Computed values

## ZrBr4 (P2/c)
PBE+D3(BJ) results
average distance from Br to the nearest atom: 2.570 Å

## triclinic ZrBr2Cl2 (P-1, triclinic), 1/1 SL
PBE+D3(BJ) results
average distance from Br to the nearest atom: 2.563 Å